HSE06 with spin-orbit coupling predicts that trigonal BiPoBr (P-3m1) has a SOC-included electronic gap at the HSE06 level of 0.00 eV and a topologically nontrivial band gap calculated with HSE06 of 0.00 eV.
HSE06 with spin-orbit coupling gives pilsenite (Bi4Te3) (R-3m) a SOC-included electronic gap at the HSE06 level of 0.00 eV.